DFT results

* MnBeGeSiAs<sub>4</sub> (I-4, no. 82): HSE06 hybrid DFT magnetization M 0.62 Bohr magnetons per atom
* Sb<sub>6</sub>S<sub>3</sub>Se<sub>2</sub>Te<sub>4</sub> (Cm, no. 8), at 4.5 GPa: r²SCAN+D3(BJ) V/N 26.2 Å³/atom